{"formula": "a-Al₂O₃ slab with 7.2 surface OH per nm²", "case": "reaction CF3COOH → O2CCF3* + H*, 1.11 nm² cell", "xc": "r²SCAN+rVV10", "remark": "one patch of a glass that a learned potential made; other bonds change too; the slab has a lower form", "H–O separation at the saddle point for the bond that forms [angstrom]": 1.17, "O–Al separation at the saddle point for the bond that forms [angstrom]": 1.92, "d_TS(O–H) of the bond cleaved in the reaction [angstrom]": 1.26, "lower bound on the imaginary frequency along the reaction coordinate at the transition state [cm⁻¹]": 192}
{"formula": "methyl-functionalized amorphous SiO₂ (model of SiOCH) with 2.8 Si-CH₃/nm² and 1.4 OH/nm²", "case": "reaction OH* + BuPO3H2 → O2P(OH)Bu* + H2O (BuPO3H2 = butylphosphonic acid), 1.45 nm² cell", "xc": "r²SCAN+rVV10", "remark": "one patch of a glass that a learned potential made; the slab may have a lower form", "H–O separation at the saddle point for the bond that forms [angstrom]": 1.00, "Si–O separation at the saddle point for the bond that forms [angstrom]": 1.68, "d_TS(O–H) of the bond cleaved in the reaction [angstrom]": 1.62, "d_TS(Si–O) of the bond cleaved in the reaction [angstrom]": 2.16, "lower bound on the imaginary frequency along the reaction coordinate at the transition state [cm⁻¹]": 89, "ZPE correction to E_TS (reference: separated reactants) [eV]": 0.08}